Calculated properties

formula	space group	theory	bulk modulus [GPa]
V₃HfC₄	Pm3̄m	LDA	308
Nb₅Ge	Cmmm	PET-OMat-S (machine-learned potential)	167